DFT results

gaseous Te(CF3)Cl, name: chloro(trifluoromethyl)tellurium; ωB97X-D3(BJ); tellurium–carbon distance: 2.159 angstrom; tellurium–chlorine distance: 2.309 angstrom; C–Te–Cl angle: 94 degrees